DFT results

Within r²SCAN ΔSCF on r²SCAN+rVV10 geometries, a Si atom (bonded to O and 3 C) of intact adsorbed SiMe3(OMe) on bare Ge(100), with buckled dimers (p(2×2)) (coverage 0.78 per nm²) (remark: its lab check passed, but had no case like this) is found to have a Si 2p3/2 binding energy (referenced to the vacuum level of the adsorbate-free surface, calibrated to one measured line) of 106.53 eV.
Within transition-state theory on HSE06-D3(BJ)//r²SCAN+rVV10, the reaction O-Mn(C5H5)* + HCOOH → O-Mn(O2CH)* + CpH (co-reactant's ligand exchange; following O-H* + MnCp2 → O-Mn(C5H5)* + CpH; the grafted Mn is bonded to one O and one OH of the surface) on α-cristobalite SiO2(101) with 4.9 single silanols per nm² (1.63 nm² cell) (remark: r2SCAN+rVV10 missed its lab check on barriers; the products lie above the transition state; the reference surface isn't in its lowest form; the reference surface relaxed to a lower form; the surface rearranged as it relaxed) is found to have a log10(k/s⁻¹) from the adsorbed state at 100 °C of 8.0, a log10(k/s⁻¹) from the adsorbed state at 200 °C of 9.1, a log10(k/s⁻¹) from the adsorbed state at 300 °C of 9.8 and a log10(k/s⁻¹) from the adsorbed state at 400 °C of 10.3.
polar orthorhombic (Pca21) ZrO$_2$ with Y on 12.5% of the cation sites and compensating vacancies on 3.12% of the O sites (clamped to the polar phase's (001) plane at -2% biaxial strain, in its own lowest orientation, one quasi-random Zr28Y4O62 cell) was studied in DFT-PBEsol (remark: not checked against measurements; a more distorted form of the stress-free polar phase is lower), where its energy relative to the polar orthorhombic Pca2_1 film equals -23.4 meV per formula unit.
Within r²SCAN ΔSCF on HSE06 geometries, a Hf atom (bonded to 7 O at 1.96 to 2.69 Å; 2.3 Å from the defect's centre; 2.0 Å into the amorphous HfO2 from the interface at the Ga face (0001) of GaN) at an O vacancy (charge +2; 2.5 Å into the amorphous HfO2 from the interface at the Ga face (0001) of GaN) in a stack of HfO$_2$ on (0001)-oriented GaN (remark: atoms' shifts narrowly missed their lab check; one small model of the interface; the frozen core made Hf's shifts 21% too large in test molecules) is found to have an E$_B$ − ⟨E$_B$⟩ for Hf 4f (average taken inside the amorphous HfO$_2$ without the defect) of 0.72 eV.
Within DFT-r2SCAN, diffusion of the pair of substitutional Zn and a vacancy on Al sites along the coincidence interface of Al3Sc(111) with O-terminated α-quartz SiO2(0001) (matched at 3:4 surface cells, rotated by 30°, SiO2 strained by 1.7% and 1.7%) (remark: this method missed its lab check; an idealized interface; a lower structure may exist) is found to have an E$_{segr}$ vs the same defect in bulk Al$_3$Sc (<0 = bound) of -2.10 eV.
Within HSE06 on r²SCAN geometries, anatase TiO$_2$ (I41/amd) doped with Si on 6.25% of the Ti sites (1.8×10²¹ cm⁻³) (periodic array of neutral dopants, at the undoped r2SCAN lattice, no spin-orbit coupling) (remark: not checked against measurements) is found to have a conduction electron group velocity as a fraction of the undoped band's at the filling level for one electron per dopant atom, corrected for folding by the dopant superlattice of 0.96, a spectral weight of the unfolded conduction band at the level corresponding to one electron per dopant of 91 %, a relative Si weight in conduction-band states at the one-electron-per-dopant filling level of 0.0 % and a replaced-atom character of the undoped conduction band at the energy corresponding to a filling of one electron per dopant of 6.0 %.
SiH(CH$_3$)$_3$(a) → Si(CH$_3$)$_3$(a) + H(a) on Ir(111) precovered with 1.9 hexafluoroacetylacetonato ligands/nm² (1.61 nm² cell, hfac: hexafluoroacetylacetonate) was studied in rev-vdW-DF2, where its Si–H distance in the transition state, breaking bond equals 1.71 Å, its absolute value of the transition-state imaginary frequency, frozen slab equals 19 cm-1, its net Bader charge on the adsorbate in the activated complex equals 0.37 e and its zero-point energy contribution to the forward activation barrier equals 0.01 eV.
Within RPBE ΔSCF on r²SCAN+rVV10 geometries, a C atom (bonded to 2 H and C, and to 2 Co of the surface) of intact adsorbed AlEt3 on bare Co(0001) (coverage 1.19 per nm²) (remark: not checked against measurements; partly dissociated, with a bond stretched by over 18%; at best metastable, as a reacted form is lower) is found to have a core-level C 1s binding-energy shift (relative to C bonded to 2 H, C and Al in gaseous AlEt3, after adding the adsorbate-free surface's work function) of -0.36 eV.